Q: What does SOGGA11 give for Y4SiGe3O14 in Pm (remark: doubtful: it includes the strain energy of another functional's geometry)?
A: The E_mix (ref. Y2Si2O7 and Y2Ge2O7, both P21/m) is 2.159 meV atom⁻¹.